bare Si(100), with buckled dimers (p(2×2)) versus amorphous SiO2 with 4.1 OH per nm², initial uptake of Si2H6 with no inhibitor, precursor at 10 Pa / transition-state theory on rev-vdW-DF2//r2SCAN+rVV10 (no better than guessing on published processes) (remark: this method missed its lab check on sticking probabilities; first steps on ideal surfaces, not a film's selectivity; one patch of a glass that a learned potential made; the limits are for a further step that takes 1 s or no time; the slab has a lower form; this approach missed its lab check on selectivity) / lower limit of log10 of the uptake rate on bare Si over that on SiO2 (500 °C): 7.1 / lower limit of log10 of the uptake rate on bare Si over that on SiO2 (600 °C): 6.5 / upper limit of log10 of the uptake rate on bare Si over that on SiO2 (500 °C): 9.2 / upper limit of log10 of the uptake rate on bare Si over that on SiO2 (600 °C): 8.2